reactant complex of the gas-phase abstraction Zr(N(CH₃)₂)4 + OH → Zr(CH₃NCH₂)(N(CH₃)₂)3 + H₂O, doublet state / ωB97X-D3(BJ) / entropy minus the summed entropies of the isolated reactants, all at 1 bar and 298 K -136.2 J/(mol K) / Zr–O distance for the extra bond between the two reactants 2.01 angstrom / MBO of the extra Zr–O bond between the two reactants 0.98 / Hirshfeld fragment charge (first reactant) 0.26 e / sum of atomic spin populations over the first reactant 1.00
chlorinated monoclinic HfO2(-111), with 9.2 Cl per nm², reaction Hf(acnac)3* + Cl* → Hf vacancy + HfCl(acnac)3(g) (acnac = 4-iminopent-2-en-2-olate) at a top Hf atom (originally bonded to 4 O and 3 Cl), 1.31 nm² cell / rev-vdW-DF2//r2SCAN+rVV10 (remark: not checked against measurements; includes the strain of a crowded layer; may include a rearrangement of the surface) / desorption energy (E_des) of the etch product 1.77 eV
Si(100)-(2×1), with one Cl on each dimer atom, O atom (in C4H12O4Ti; bonded to C and Ti, and to Si of the surface) of reacted Ti(OMe)4 (turned into C4H12ClO4Ti (with Cl from the slab, on Si)), coverage 0.85 per nm² / PBEsol ΔSCF on r2SCAN+rVV10 geometries (remark: its lab check passed, but had no case like this; other products may be lower) / BE(O 1s) relative to E_vac of the surface prior to adsorption (single-line experimental calibration) 537.79 eV
amorphous In-Ga-Zn-O (In:Ga:Zn = 5:1:6), metal with a share of the trapped electrons at interstitial H (charge -1; with two electrons trapped on metals) / r2SCAN ΔSCF (remark: not checked against measurements; a learned potential made the glass; without the cell's charged background, about 0.2 eV higher per unit of positive charge; most sites may ionize in a larger cell; some sites aren't minima in HSE06; most sites include a lasting rearrangement of the glass; most sites are probably less stable than at charge +1) / average In 3d chemical shift at 34 indium sites from the mean indium binding energy in the defect-free film -0.43 eV / min. ΔBE(In 3d) (34 In sites, vs. mean In BE of the defect-free film) -0.74 eV / highest indium 3d binding-energy shift among the 34 sites occupied by indium, with that element's mean in the defect-free film taken as zero -0.11 eV / average In 3d binding energy shift of the 13 In atoms coordinated by 3 O, with respect to the In average in the defect-free film -0.42 eV / average In 3d binding energy shift of the 15 In atoms coordinated by 4 O, with respect to the In average in the defect-free film -0.41 eV / average In 3d binding energy shift of the 6 In atoms coordinated by 5 O, with respect to the In average in the defect-free film -0.50 eV
the reaction AlH3(N(CH3)3)* → AlH2(N(CH3)3)* + H* on Mo(110) precovered with 2.3 (Cp) per nm², 1.75 nm² cell / optB88-vdW//rev-vdW-DF2 (remark: the same calculation in rev-vdW-DF2 missed its lab check on clean surfaces' barriers) / transition-state energy referenced to the vapor-phase reactant -3.04 eV
isolated Si adatom on an unsupported WSi₂N₄ monolayer / r2SCAN+rVV10 / ground-state charge for electron chemical potential at midgap 0.00 e
low-cristobalite SiO₂(101) (single-silanol coverage: 4.9 nm⁻²), band of the Si-O stretch of OH bonded to Si (mixed with the bend of OH bonded to Si; motion of the slab's own bonds; 6 modes per cell) at the reacting site before the step O-H* + Mo(NMe2)4 → O-Mo(NMe2)3* + HNMe2, cell area 1.6 nm² / r2SCAN+rVV10 (remark: such values missed their lab check in r2SCAN+rVV10) / harmonic vibrational frequency of the band's lowest mode 890 1/cm / max. harmonic freq. in the band 956 1/cm / harmonic frequency ω seen with the IR field perpendicular to the surface plane 921 1/cm / band position (harmonic, electric vector parallel to the surface) 913 1/cm
AlN (aluminum nitride) in P6₃mc, no. 186, Li interstitial at the perfect 1/3⟨11-20⟩(0001) screw dislocation, Burgers vector 1/3⟨11-20⟩, line along ⟨11-20⟩, core structure: shuffle set, in the middle of a six-membered ring, one defect per 12.4 Å of line / HSE06 on r2SCAN geometries (remark: not checked against measurements) / stable q (core site, EF − EV = Eg/2) 1 e / most stable charge state in the bulk with the Fermi level at mid-gap 1 e / +3/+1 charge-state transition energy at the dislocation core, referenced to the bulk valence band edge 0.52 eV / +1/-1 charge-state transition energy at the dislocation core, referenced to the bulk valence band edge 3.65 eV